Calculated properties

bare Cu(111) versus methylated amorphous SiO₂ (a model of SiOCH), with 2.8 Si-CH₃ and 1.4 OH per nm², initial uptake of pentakis(dimethylamido)tantalum after the inhibitor bis(dimethylamino)dimethylsilane (100 Pa; a layer with a one-molecule gap in each cell wherever it stays, which leaves SiOCH with none), P_prec = 10 Pa | transition-state theory on rev-vdW-DF2//r²SCAN+rVV10 (no better than guessing on published processes) (remark: this method missed its lab check on sticking probabilities; first steps on ideal surfaces, not a film's selectivity; one patch of a glass that a learned potential made; the slab may have a lower form; this approach missed its lab check on selectivity; uptake on Cu(111) may be too high) | log10 of the uptake rate ratio of Cu(111) to SiOCH at 150 °C -0.9 | log10 of the uptake rate ratio of Cu(111) to SiOCH at 250 °C -1.8 | log10 of the uptake rate ratio of Cu(111) to SiOCH at 350 °C -2.2
the reaction CHNH2* → NH2* + CH* on Mo(111) | harmonic transition-state theory on RPBE//rev-vdW-DF2 | log10 of the forward rate constant in s⁻¹ at 200 °C 8.0 | log10 of the forward rate constant in s⁻¹ at 300 °C 8.9 | log10 of the forward rate constant in s⁻¹ at 400 °C 9.6 | lg(k_rev/s⁻¹) at 300 °C, site-normalised, unit coverages -2.3